Simulation summary

Ti$_3$Mn$_3$IrRh$_2$Sn$_3$ (Imm2) by optB88-vdW (remark: doubtful: it includes the strain energy of another functional's geometry) => formation energy referenced to the F-43m phases of TiMnRhSn and TiMnIrSn -0.654 meV atom⁻¹